splitting of a free SbBr3 molecule into neutral SbBr2 and Br fragments
functional: PBE0-D3(BJ)//ωB97X-D3(BJ)
remark: not checked against measurements
bond cleavage energy at 0 K: 2.77 eV

gas-phase dissociation HfEtCl2⁻ → HfEtCl⁻ + Cl
functional: ωB97M-V//ωB97X-D3(BJ)
remark: not checked against measurements
energy of dissociation at 0 K: 5.46 eV

monoclinic HfO2 (P21/c), V on Hf's site, charge +1, no free-carrier scattering, 1e20 defects/cm³
functional: HSE06 (partly with r2SCAN force constants) + T-matrix and Boltzmann transport
remark: the same calculation in r2SCAN missed its lab check on dopants that give free carriers; the defect's scattering is probably a little low; the host's anharmonic force constants fit less well than usual
mode-averaged phonon-defect scattering rate at 1.5 THz with only the interatomic force constants (IFCs) perturbed: 42 ns⁻¹
mode-averaged phonon-defect scattering rate at 2 THz with only the interatomic force constants (IFCs) perturbed: 95 ns⁻¹
mode-averaged phonon-defect scattering rate at 3 THz with only the interatomic force constants (IFCs) perturbed: 88 ns⁻¹
mode-averaged phonon-defect scattering rate at 4 THz with only the interatomic force constants (IFCs) perturbed: 77 ns⁻¹
mode-averaged phonon-defect scattering rate at 6 THz with only the interatomic force constants (IFCs) perturbed: 86 ns⁻¹
mode-averaged phonon-defect scattering rate at 8 THz with only the interatomic force constants (IFCs) perturbed: 110 ns⁻¹

gaseous phosphoryl chloride (POCl3), P atom (bonded to O and 3 Cl), isolated molecule
functional: PBEsol ΔSCF on r2SCAN+rVV10 geometries
P 2p3/2 binding energy (referenced to the vacuum level, calibrated to one measured line): 140.72 eV
P 2p3/2 chemical shift referenced to the phosphorus atom bonded to 3 H in the free PH3 molecule: 3.69 eV

aqueous oxidation of the Si-Si bond of SiH2(SiH3)-SiH3 (a cluster model of silicon) by H2O2 with H3O⁺, 3 further explicit waters, etchant at 1 mol/L, its parts already together, one-step oxidation
functional: ωB97M-V/SMD//B3LYP-D4
remark: this method missed its lab check; probably too high, as this functional overestimates saddles with a long O-O bond
gas-phase electronic contribution to ΔG‡ at 25 °C: 56.8 kJ mol⁻¹
continuum solvation component of the Gibbs free energy barrier at 25 °C: 40.5 kJ mol⁻¹
ΔZPVE term in ΔG‡ (25 °C): -4.1 kJ mol⁻¹
thermal enthalpy contribution to the Gibbs free energy of activation at 25 °C: 2.2 kJ mol⁻¹
entropic contribution (−TΔS‡) to the Gibbs free energy of activation at 25 °C: 44.8 kJ mol⁻¹

O2 dissociation (O2* → 2 O*) on Ir(111) with 2.9 preadsorbed PF3 per nm², 1.03 nm² cell
functional: r2SCAN+rVV10//rev-vdW-DF2
remark: not checked against measurements
reaction energy at infinite separation of the adsorbed species: -2.44 eV

free-standing ZrO2 slab (parent phase: monoclinic P21/c, orientation: (001), cation layers: 6), with 1 × (O replaced by NH) on each face per 27 Å² cell
functional: HSE06 on r2SCAN+rVV10 geometries
remark: not checked against measurements
E_surf (mean of both faces, relative to the crystal and free NH3 and H2O at 0 K): 2.13 J/m^2
relative energy ΔE with the bulk m-phase (P21/c) and isolated NH3 and H2O at 0 K as reference states: 595.8 meV per cation
reaction energy ΔE per replacement of O with NH on the pristine film, consuming NH3 and releasing H2O (negative if favourable): 1.102 eV

cyclo[CH(SiI)CHCHCHCH]* → cyclo[CH(Si)CHCHCHCH]* + I* on Si-terminated IrSi(011) (b < a < c)
functional: harmonic transition-state theory on RPBE//rev-vdW-DF2
log10 of the forward rate coefficient in s⁻¹ at 200 °C: 9.3
log10 of the forward rate coefficient in s⁻¹ at 300 °C: 10.0
log10 of the forward rate coefficient in s⁻¹ at 400 °C: 10.4
log10 of the reverse rate coefficient in s⁻¹ per surface site at 300 °C, for unit coverages of the reacting species: 7.1

amorphous form of InGaZnO4, O atom (bonded to 4 Zn; 3.04 Å from the defect) at interstitial H (charge +1; as a hydroxyl; nearest metals Zn at 2.4 Å, In at 2.7 Å, In at 2.9 Å, Zn at 2.9 Å and In at 2.9 Å)
functional: DFT (r2SCAN)
remark: not checked against measurements; a learned potential made the glass; includes a lasting rearrangement of the glass; without the cell's charged background, about 0.2 eV higher per unit of positive charge; with the core hole its sign may differ
initial-state oxygen 1s core-electron binding energy minus its mean value in the film without defects: -0.10 eV
initial-state O 1s core-level binding energy shift relative to the same atom in the defect-free structure: -0.24 eV

initially bare Al(100), after adsorbing 12.6 H per nm², reaction 1/2 H2(g) → H(surface), 1.27 nm² cell
functional: r2SCAN+rVV10
remark: this method missed its lab check
mean ΔE_rxn from zero up to this coverage: -0.06 eV
average reaction energy from 9.4 per nm² to this coverage: -0.08 eV

chlorinated α-Al2O3(0001), with 5.1 terminal Cl and 5.1 bridging OH per nm², etch step *AlCl + *OH + HCl(g) → *AlCl-Cl + H2O(g) (HCl turning OH into H2O), 1.37 nm² cell
functional: transition-state theory on r2SCAN+rVV10
remark: not checked against measurements
log10 of the gas-surface reaction rate per open site in s⁻¹ at 1 Torr and 25 °C, gas phase as the initial state: -18.0
log10 of the gas-surface reaction rate per open site in s⁻¹ at 1 Torr and 250 °C, gas phase as the initial state: -9.4
log10 of the gas-surface reaction rate per open site in s⁻¹ at 1 Torr and 600 °C, gas phase as the initial state: -4.8
log10 of the rate coefficient in s⁻¹ for crossing the activation barrier from the adsorbed state, 25 °C: -10.9
log10 of the rate coefficient in s⁻¹ for crossing the activation barrier from the adsorbed state, 250 °C: -1.1

clean NiAl(110) surface, Sn atom (in ClSn; bonded to Cl, and to Ni of the surface) of reacted SnCl4 (split into Cl3Sn (on Al and Ni) and Cl (on Al and Ni)), coverage 1.08 per nm²
functional: PBEsol ΔSCF on r2SCAN+rVV10 geometries
remark: its lab check passed, but had no case like this; its calibration, in a metal, may not carry over; other products may be lower
E_B(Sn 3d5/2) (E_F = 0, calibrated to one experimental line): 485.59 eV

the reaction CH2C(O)O* → CH2* + CO2* on Cu(111)
functional: harmonic transition-state theory on rev-vdW-DF2
remark: this method missed its lab check on barriers
log10 of the forward rate coefficient in s⁻¹ at 200 °C: 3.4
log10 of the forward rate coefficient in s⁻¹ at 300 °C: 5.3
log10 of the forward rate coefficient in s⁻¹ at 400 °C: 6.7
log10 of the reverse rate coefficient in s⁻¹ per surface site at 300 °C, for unit coverages of the reacting species: 6.4

diamond cubic Si (Fd-3m), Be on Si's site, net spin 0 μB at charge 0 and 1 μB at charge -1
functional: HISS
remark: the spin is unsure; a lower electronic state was found; such values missed their lab check
E(q = 0, R_eq of q = -1) − E(q = 0, R_eq of q = 0): 0.12 eV
Huang-Rhys parameter for charge state 0, from the relaxed geometry of charge state -1: 5.6
energy of the effective phonon mode at charge 0, 1D configuration coordinate for the 0/-1 transition: 22 meV
E(q = -1, R_eq of q = 0) − E(q = -1, R_eq of q = -1): 0.25 eV
Huang-Rhys parameter for charge state -1, from the relaxed geometry of charge state 0: 6.3
energy of the effective phonon mode at charge -1, 1D configuration coordinate for the 0/-1 transition: 39 meV

ruthenium (0001) surface, bare before adsorption, with 15.9 × 10¹⁴ F atoms/cm² adsorbed, reaction 1/2 F2(g) → F(surface), 0.76 nm² cell
functional: r2SCAN+rVV10
remark: this method missed its lab check
mean ΔE_rxn from zero up to this coverage: -2.93 eV
average reaction energy from 11.9 per nm² to this coverage: -2.23 eV

beta-Ga2O3 (C2/m), Re on Ga's site, in its lowest form at each charge
functional: DFT (r2SCAN)
remark: not checked against measurements
relaxation volume (charge state +1, electron reservoir at the VBM): 4.7 Å^3
relaxation volume for q = +1, E_F at the CBM: 12.0 Å^3